First-principles data

Q: What does PET-OMat-S (machine-learned potential) give for Au2ZnSnS4 in I-42m?
A: The atomic volume is 23 Å3/atom.

Q: What does PBE+D3(BJ) give for NiPtTe2 in R3m, no. 160 (+1% isotropic strain within the (0001) plane)?
A: The lattice strain Δd/d0 of the (0001) planes is -1.299 %.

Task: estimate the vdW-DF-C09 result for NiPt3Si4 in Pm, no. 6.
Answer: DOS within ~0.2 eV of EF 0.276 states/eV per atom

Task: estimate the WC result for CuInNi in P63/mmc, no. 194.
Answer: DOS within ~0.2 eV of EF 0.484 states/eV per atom

Q: What does HSE06@PBE give for KNaNbO6Sb in F-43m, no. 216 (+1.5% isotropic strain within the (110) plane)?
A: The calculated minimum direct energy gap is 3.887 eV.

Task: estimate the PET-OMAD-S (machine-learned potential) result for Mg2O3Zn in P-3m1, no. 164 (+1% uniaxial deformation along [0001]).
Answer: lowest zone-center optical phonon frequency (negative if imaginary) 142.0 1/cm

Task: estimate the TPSS result for InLiO2 in P4/mmm, no. 123 (starting from the P4mm structure).
Answer: DOS within ~0.2 eV of EF 0.083 states/eV per atom

Task: estimate the PET-OMAD-S+D3(BJ) (machine-learned potential) result for GaInSSe in P-6m2, no. 187 (+1.5% isotropic strain within the (0001) plane) (remark: without LO-TO splitting).
Answer: ω_max(Γ) 315 1/cm

Q: What does PBEsol give for AuNiSn8 in C222, no. 21 (under uniaxial strain of -2.25% in the [010] direction, other dimensions fixed)?
A: The DOS within ~0.2 eV of EF is 0.371 states/eV per atom and the σ (uniaxial, tension positive) is -2.678 GPa.

In experiments on AlNi (CsCl type, Pm-3m), the formation enthalpy is -28.3 kcal/mol (298 K).
Q: What does PBEsol give for AlNi in P4/nmm, no. 129?
A: The E_form is -0.4 eV/atom.

Q: What does LDA give for Cu3NbSSe3 in R3m, no. 160?
A: The calculated band-gap energy is 1.3 eV.

Task: estimate the PBE result for TeZn (+2% isotropic strain within the (001) plane).
Answer: lowest zone-center optical phonon frequency (negative if imaginary) 181.0 1/cm

Task: estimate the HSE06@PBE result for MgO2Sn in Pm, no. 6.
Answer: calculated band-gap energy 2.0 eV

Task: estimate the PBE result for an isolated sheet of MoNbSe2Te2.
Answer: DOS within ~0.2 eV of EF 0.495 states/eV per atom

Q: What does MACE-MPA-0 (machine-learned potential) give for CsLiNb2O6 in P4/mmm, no. 123?
A: The atomic volume is 14 Å3/atom.

Q: What does PBE give for PtCu3Sn4 in P2/m (+2% biaxial strain in the (010) plane)?
A: The DOS within ~0.2 eV of EF is 0.366 states/eV per atom, the strain energy Es is 4.629 meV/atom and the direction-averaged in-plane stress σip (positive for tension) is 1.994 GPa.

Task: estimate the rev-vdW-DF2 result for ClGePYb in R3m, no. 160.
Answer: average electron effective mass 0.39 m₀

Q: What does mBJ give for Hf2O8SnZr in I-42m, no. 121?
A: The average electron effective mass is 1.48 m₀.

Task: estimate the PBE result for Na2OS in P31m, no. 157 (-2% isotropic strain within the (0001) plane).
Answer: strain energy Es 3.352 meV/atom and direction-averaged in-plane stress σip (positive for tension) -1.416 GPa

Q: What does PET-MAD-S 1.6 (machine-learned potential) give for CoNi3Si8 in R-3m, no. 166?
A: The atomic volume is 13 Å3/atom.

Task: estimate the PBE result for CN3Ti3W in P3m1, no. 156 (+1.5% uniaxial deformation along [11-20]).
Answer: DOS within ~0.2 eV of EF 0.682 states/eV per atom, strain energy Es 3.137 meV/atom and σ (uniaxial, tension positive) 6.454 GPa

Q: What does HSE06 give for GeO8SnZr2 in Cmm2, no. 35?
A: The calculated band-gap energy is 4.3 eV.

Q: What does rev-vdW-DF2 give for Bi2MnS4 in R-3m, no. 166?
A: The atomic volume is 23 Å3/atom.

Q: What does revPBE give for ordered Ga0.875Al0.125P in P3m1, no. 156 (-1% isotropic strain within the (0001) plane)?
A: The atomic volume is 21 Å3/atom.